{"compound": "GdOSbTa", "space_group": "P4/nmm, No. 129", "method": "SevenNet-l3i5 (machine-learned potential)", "energy of formation [eV per atom]": -1.4}
{"compound": "LiS₂Y", "space_group": "P3̄m1, No. 164", "method": "r2SCAN meta-GGA", "energy of formation [eV per atom]": -2.1}
{"compound": "MoPt₂Si₃Zr₃", "space_group": "Amm2, No. 38", "method": "PET-OMat-S (machine-learned potential)", "energy of formation [eV per atom]": -1.0}
{"compound": "BGa₂InN₄", "space_group": "R3m, No. 160", "method": "HSE06 hybrid DFT", "energy of formation [eV per atom]": -0.2}
{"compound": "Ir₅Ta₃", "space_group": "Amm2, No. 38", "method": "MS-PBEl", "energy of formation [eV per atom]": -0.6}
{"compound": "ordered Mg₀.₇₅Zn₀.₂₅S", "space_group": "P4/mmm, No. 123", "method": "DFT (PBEsol)", "energy of formation [eV per atom]": -1.3}
{"compound": "Hg₂MgS₃", "space_group": "Immm, No. 71", "method": "r2SCAN meta-GGA", "energy of formation [eV per atom]": -0.6}
{"compound": "CuRu", "space_group": "Amm2, No. 38", "method": "AM05", "energy of formation [eV per atom]": 0.3}
{"compound": "AlPd₂Y₃", "space_group": "P4/mmm, No. 123", "method": "DFT (PBEsol)", "energy of formation [eV per atom]": -0.7}
{"compound": "AgAl₃Sb₂Te₂", "space_group": "P4̄m2, No. 115", "method": "PET-MAD-S 1.6 (machine-learned potential)", "energy of formation [eV per atom]": -0.3}
{"compound": "AlMoW₂", "space_group": "Ama2, No. 40", "method": "HSE06 hybrid DFT", "energy of formation [eV per atom]": -0.1}
{"compound": "Cu₃Pt₂", "space_group": "C2/m, No. 12", "method": "DFT (PBEsol)", "energy of formation [eV per atom]": -0.1}
{"compound": "CuLaMg₂P₃", "space_group": "P6₃/mmc, No. 194", "method": "HSE06 hybrid DFT", "energy of formation [eV per atom]": -0.8}
{"compound": "CuO₃Pt", "space_group": "R3̄, No. 148", "method": "LAK", "remark": "doubtful: it includes the strain energy of another functional's geometry", "energy of formation [eV per atom]": -0.7}
{"compound": "Al₂BaS₂Se₂", "space_group": "Cccm, No. 66", "method": "DFT (PBEsol)", "energy of formation [eV per atom]": -1.4}
{"compound": "ordered Na₀.₅Rb₀.₅SrCl₃", "space_group": "R3, No. 146", "method": "PET-OMAD-S (machine-learned potential)", "energy of formation [eV per atom]": -2.3}